compound, functional, remark, result, measured
InN(112̄0) [P6₃mc]/NiO(100) [Fm3̄m] heterointerface, r2SCAN+rVV10 with HSE06 band edges, -, valence band offset (InN relative to NiO) 0.303 eV; conduction band offset (InN relative to NiO) -3.64 eV, -
Pmc21 ScAlN2(010) [wurtzite (10-10)] on P-421m AgYTe2(001), r2SCAN+rVV10 with HSE06 band edges, -, valence band offset (ScAlN₂ relative to AgYTe₂) -1.35 eV; conduction band offset (ScAlN₂ relative to AgYTe₂) 1.42 eV, -
P212121 BeO2H2(001) on Fm-3m NaCl(100), r2SCAN+rVV10 with HSE06 band edges, -, valence band offset (BeO₂H₂ relative to NaCl) -1.06 eV; conduction band offset (BeO₂H₂ relative to NaCl) -0.142 eV, -
LaAlO₃(110) [Pm3̄m]/ZrO₂(110) [Fm3̄m] heterointerface, r2SCAN+rVV10 with HSE06 band edges, -, valence band offset (LaAlO₃ relative to ZrO₂) -0.756 eV; conduction band offset (LaAlO₃ relative to ZrO₂) -0.882 eV, -
Si(100) [Fd3̄m]/MgIn₂S₄(100) [Fd3̄m] heterointerface, r2SCAN+rVV10 with HSE06 band edges, -, valence band offset (Si relative to MgIn₂S₄) 1.84 eV; conduction band offset (Si relative to MgIn₂S₄) 0.224 eV, -
I41/a BaWO4(001) on P21/c La2Si2O7(001), r2SCAN+rVV10 with HSE06 band edges, -, valence band offset (BaWO₄ relative to La₂Si₂O₇) -0.0156 eV; conduction band offset (BaWO₄ relative to La₂Si₂O₇) -0.748 eV, -
Cu₃VSe₄(110) [P4̄3m]/BiAlO₃(112̄0) [R3c] heterointerface, r2SCAN+rVV10 with HSE06 band edges, -, valence band offset (Cu₃VSe₄ relative to BiAlO₃) 1.50 eV; conduction band offset (Cu₃VSe₄ relative to BiAlO₃) -0.488 eV, -
GaN(110) [F4̄3m]/Si(110) [Fd3̄m] heterointerface, r2SCAN+rVV10 with HSE06 band edges, -, valence band offset (GaN relative to Si) -1.88 eV; conduction band offset (GaN relative to Si) 0.00576 eV, "the interface of GaN with Si: valence band offset = 1.8 eV (in size), conduction band offset = 0.5 eV (in size)"
CsO(011) [Immm]/Nd₂O₂S(011̄1) [P3̄m1] heterointerface, r2SCAN+rVV10 with HSE06 band edges, 4f levels left out, valence band offset (CsO relative to Nd₂O₂S) 2.91 eV; conduction band offset (CsO relative to Nd₂O₂S) 2.25 eV, -
Rb₂S₃(110) [Cmc2₁]/BaS(100) [Fm3̄m] heterointerface, r2SCAN+rVV10 with HSE06 band edges, -, valence band offset (Rb₂S₃ relative to BaS) 0.830 eV; conduction band offset (Rb₂S₃ relative to BaS) 0.160 eV, -
BN(0001) [P6₃/mmc]/Ba₄As₂O(001) [I4/mmm] heterointerface, r2SCAN+rVV10 with HSE06 band edges, -, valence band offset (BN relative to Ba₄As₂O) -3.46 eV; conduction band offset (BN relative to Ba₄As₂O) 0.927 eV, -
Mg₂GeO₄(110) [Fd3̄m]/ZnFe₂O₄(110) [Fd3̄m] heterointerface, r2SCAN+rVV10 with HSE06 band edges, -, valence band offset (Mg₂GeO₄ relative to ZnFe₂O₄) -1.70 eV; conduction band offset (Mg₂GeO₄ relative to ZnFe₂O₄) 0.663 eV, -
Fm-3m GeTe(111) on P-3m1 La2O2Se(0001), r2SCAN+rVV10 with HSE06 band edges, -, valence band offset (GeTe relative to La₂O₂Se) 0.805 eV; conduction band offset (GeTe relative to La₂O₂Se) -2.18 eV, -
"PbS(100) [Fm3̄m]/MgSiAs₂(110) [I4̄2d] heterointerface, lattice match 3", r2SCAN+rVV10 with HSE06 band edges, -, valence band offset (PbS relative to MgSiAs₂) 0.546 eV; conduction band offset (PbS relative to MgSiAs₂) -0.768 eV, -
CdSe(101̄0) [P6₃mc]/In₂Ge₂O₇(111) [C2/m] heterointerface, r2SCAN+rVV10 with HSE06 band edges, -, valence band offset (CdSe relative to In₂Ge₂O₇) 2.52 eV; conduction band offset (CdSe relative to In₂Ge₂O₇) 0.0955 eV, -
P42/mnm MgF2(110) on F-43m BP(110), r2SCAN+rVV10 with HSE06 band edges, -, valence band offset (MgF₂ relative to BP) -6.09 eV; conduction band offset (MgF₂ relative to BP) 1.59 eV, -
ZrOS(110) [P2₁3]/WSe₂(0001) [P6₃/mmc] heterointerface, r2SCAN+rVV10 with HSE06 band edges, -, valence band offset (ZrOS relative to WSe₂) -1.71 eV; conduction band offset (ZrOS relative to WSe₂) 0.354 eV, -
P2/c InNbO4(010) on Fm-3m KI(100), r2SCAN+rVV10 with HSE06 band edges, -, valence band offset (InNbO₄ relative to KI) -0.832 eV; conduction band offset (InNbO₄ relative to KI) -0.675 eV, -
ZnAl₂S₄(110) [Fd3̄m]/In₂Se₃(101̄0) [P6₁] heterointerface, r2SCAN+rVV10 with HSE06 band edges, -, valence band offset (ZnAl₂S₄ relative to In₂Se₃) -1.06 eV; conduction band offset (ZnAl₂S₄ relative to In₂Se₃) 0.492 eV, -
"CdSe(110) [F4̄3m]/Cs₂O(0001) [R3̄m] heterointerface, lattice match 2", r2SCAN+rVV10 with HSE06 band edges, -, valence band offset (CdSe relative to Cs₂O) -1.39 eV; conduction band offset (CdSe relative to Cs₂O) -2.27 eV, -
P21/c LaTaO4(001) on R3m MoS2(0001), r2SCAN+rVV10 with HSE06 band edges, -, valence band offset (LaTaO₄ relative to MoS₂) -1.27 eV; conduction band offset (LaTaO₄ relative to MoS₂) 2.31 eV, -
XeF₂(101) [I4/mmm]/ZrO₂(111) [P2₁/c] heterointerface, r2SCAN+rVV10 with HSE06 band edges, -, valence band offset (XeF₂ relative to ZrO₂) -0.439 eV; conduction band offset (XeF₂ relative to ZrO₂) -1.76 eV, -
SrGd₂O₄(001) [Pnma]/HfO₂(110) [Pca2₁] heterointerface, r2SCAN+rVV10 with HSE06 band edges, 4f levels left out, valence band offset (SrGd₂O₄ relative to HfO₂) 0.636 eV; conduction band offset (SrGd₂O₄ relative to HfO₂) -0.317 eV, -
ZnTe(100) [F4̄3m]/BaTiO₃(100) [Amm2] heterointerface, r2SCAN+rVV10 with HSE06 band edges, -, valence band offset (ZnTe relative to BaTiO₃) 3.19 eV; conduction band offset (ZnTe relative to BaTiO₃) 1.71 eV, -